| compound | symmetry | method | elastic stiffness constant C11 [GPa] | elastic stiffness constant C12 [GPa] | elastic stiffness constant C13 [GPa] | elastic stiffness constant C33 [GPa] | elastic stiffness constant C44 [GPa] | elastic stiffness constant C66 [GPa] |
|---|---|---|---|---|---|---|---|---|
| La₂ScMgO | P4/mmm | DFT (r2SCAN) | 100 | 2.2 | 52.9 | 145 | 46.7 | 17.6 |